Simulation summary

SnCl3 (space group C2)
functional: r2SCAN meta-GGA
volume: 31 Å³ per atom

InAlN2 (space group Pna21)
functional: r2SCAN meta-GGA
largest coupling of a longitudinal thickness vibration: 4.3 %
largest longitudinal piezoelectric strain coefficient: 5.4 pC/N
largest longitudinal piezoelectric stress coefficient: 1.20 C/m²
largest transverse coefficient e31,f of a clamped film: 0.99 C/m²
largest longitudinal piezoelectric voltage coefficient: 49.4 mV m/N
largest harvesting figure e31,f²/ε: 9.5 GPa

AgLaOTe (space group P4/nmm)
functional: DFT (PBE)
density: 7.17 g/cm³
energy above competing phases: -8 meV/atom
cohesive energy: 4.98 eV/atom

Zn2(NH2)F3 (space group Pnma)
functional: DD-r2SCANH with spin-orbit coupling
excess of the least direct gap over the band gap by DD-r2SCANH: 0.00 eV